DFT results

SiHCl2 on silicon-terminated CoSi2(111) with a pre-existing 1,4-diisopropyl-1,4-diazabutadiene (iPr-DAD) coverage of 0.7 per nm² (1.49 nm² cell, iPr-dad: 1,4-diisopropyl-1,4-diazabutadiene) was studied in r²SCAN+rVV10//rev-vdW-DF2 (remark: the same calculation in rev-vdW-DF2 missed its lab check on clean surfaces), where its formation energy w.r.t. HCl(g) + SiH4(g) + H2(g) equals -3.06 eV.
adsorbed CH3CCHC(CH2)O on Ni–Si-terminated NiSi(010) (lattice constants ordered b < a < c) was studied in rev-vdW-DF2 (remark: this method missed its lab check), where its formation energy w.r.t. CH4(g) + H2O(g) + H2(g) equals 3.49 eV.
Within DFT (r2SCAN), interstitial Si atom in the vicinity of the SiO2/Si3N4 interface (2.4 Å into the amorphous Si3N4 from interface 1, bonded to 2 N + 1 O + 1 Si at charge +2, bonded to 2 N + 1 Si at charge -2, Fermi level at the VBM of amorphous Si3N4, against Si) (remark: one site in one model; the defect moves or rebonds away from this site; not checked against measurements) is found to have an E_form(q = 0) of 1.72 eV.
Within DFT (r2SCAN), oxygen vacancy in amorphous In–Mg–O (In:Mg = 5:1) (mean over sites, Fermi level at the conduction band minimum, against ½O2) (remark: a learned potential made the glass; not checked against measurements) is found to have an E_form, charge state +2 of 2.20 eV.
Within HISS, S-on-O substitution near the interface between an amorphous HfO2 overlayer and a MoS2 monolayer (1.4 Å into the amorphous HfO2 from interface 2, at a site bonded to 4 Hf, Fermi level at the VBM of monolayer MoS2, against orthorhombic S8 and O2 molecules) (remark: one site in one model; includes a wider rearrangement of the stack; not converged with the cell's size; not checked against measurements) is found to have an E_form(q = +2) of 1.00 eV.
Within hybrid DFT (HSE06), In_Al point defect close to the interface of amorphous Al2O3 on amorphous In3GaZn2O8 (0.4 Å into the amorphous In3GaZn2O8 from interface 1, at a site bonded to 5 O, Fermi level at the VBM of amorphous In3GaZn2O8, against tetragonal In and fcc Al) (remark: one site in one model; a hybrid's energy for a metal is a doubtful reference; not checked against measurements) is found to have an E_form(q = 0) of 4.23 eV.
CHCHCHC(ads) on Rh(100) was studied in RPBE//rev-vdW-DF2 (remark: the same calculation in rev-vdW-DF2 missed its lab check), where its E_f (vs. CH4(g), H2(g)) equals 4.92 eV.
atomic Al adsorbed on Al/Ir-terminated IrAl(110) precovered with 9.8 Al per nm² (lateral cell area: 1.02 nm²) was studied in r²SCAN+rVV10//rev-vdW-DF2 (remark: the same calculation in rev-vdW-DF2 missed its lab check on clean surfaces; the search may have missed a lower arrangement of the layer), where its formation energy with solid elemental Al as reference equals -0.17 eV and its ΔE_ads relative to the clean surface (positive = weaker adsorption) equals 0.74 eV.
CHCHCH on the Si/Ti-terminated C54 TiSi2(131) surface (a < b < c setting) was studied in RPBE//rev-vdW-DF2 (remark: the same calculation in rev-vdW-DF2 missed its lab check), where its E_f (vs. CH4(g), H2(g)) equals 3.51 eV.
Within optB88-vdW//rev-vdW-DF2, Ni(PF3)2 adsorbed on the (100) facet of NiAl with Al as the terminating layer (remark: the same calculation in rev-vdW-DF2 missed its lab check) is found to have a ΔE_form (ref. Ni(s), HF(g), PH3(g), H2(g)) of -6.26 eV.
Within optB88-vdW//rev-vdW-DF2, SiH2I on Si-terminated NbSi2(10-12) with 16.3 F atoms per nm² preadsorbed (lateral cell area: 1.53 nm²) (remark: the same calculation in rev-vdW-DF2 missed its lab check on clean surfaces; the surface itself rearranges; the layer rearranges into a higher form than its reference, and a lower one may exist; an adsorbed state may be short-lived; the layer has a lower arrangement that the search missed; may include a further rebuilding of the surface) is found to have a formation energy w.r.t. SiH4(g) + HI(g) + H2(g) of -0.56 eV.
cyclo[CCHCHCHCHCH]* on Si-terminated Mo5Si3(110) was studied in RPBE//rev-vdW-DF2 (remark: the same calculation in rev-vdW-DF2 missed its lab check), where its E_f (vs. CH4(g), H2(g)) equals 7.68 eV.
Within DFT (r2SCAN), interstitial carbon close to the interface of SiO2 with the (1-100) face of 4H-SiC (1.0 Å into the amorphous SiO2 from interface 2, bonded to 1 C + 1 O at charge +2, bonded to 1 C + 1 O + 1 Si at charge -2, Fermi level at the VBM of 4H-SiC, against graphite) (remark: one site in one model; not checked against measurements) is found to have an E_form(q = +2) of 1.40 eV, an E_form(q = +1) of 1.40 eV and an E_form(q = -1) of 4.57 eV.
Within DFT (r2SCAN), interstitial Cl in amorphous Ga-Zn oxide (Ga:Zn = 5:1) (at a site where it rests at charge -1 as a chloride ion, with Cl bonded to Zn at 2.24 Å, Zn at 2.45 Å, Fermi level at the conduction band minimum, against ½Cl2) (remark: a learned potential made the glass; not checked against measurements; one site in one model; includes a lasting rearrangement of the glass) is found to have an E_form, charge state -1 of -1.24 eV.
F on O's site in amorphous In-Ga-Zn oxide (In:Ga:Zn = 3:1:2) (at an O site originally bonded to Zn at 1.94 Å, Ga at 1.95 Å, Zn at 2.06 Å, In at 2.24 Å, Fermi level at the conduction band minimum, against ½F2 and ½O2) was studied in DD-PBE0 (remark: a learned potential made the glass; not checked against measurements; one site in one model; may include the glass's own relaxation; includes a lasting rearrangement of the glass), where its E_form, charge state +1 equals -1.09 eV.
Within HISS, interstitial H near the interface of Al2O3 on Ge(001) (0.0 Å into the amorphous Al2O3 from interface 2, the lower (001) face of Ge against Al2O3, bonded to 1 O at charge +1, bonded to 1 Ge at charge -1, Fermi level at the VBM of Ge, against H2 molecules) (remark: one site in one model; not checked against measurements) is found to have an E_form(q = +1) of -0.93 eV.